Computed values

When P diffusion along the coincidence interface between Ru (0001) and the Ti-terminated (111) face of TiN (domain-matched at 16:13 surface unit cells, 13.9° twist, TiN carrying strains of 0.3% and 0.3%) is calculated with r2SCAN meta-GGA (remark: this method missed its lab check; an idealized interface), the energy of the substitutional P above the most stable state of P there is 0.00 eV, the energy of the pair of substitutional P and a vacancy on Ru sites above the most stable state of P there is 1.36 eV and the energy of the P interstitial or interstitialcy above the most stable state of P there is 2.24 eV.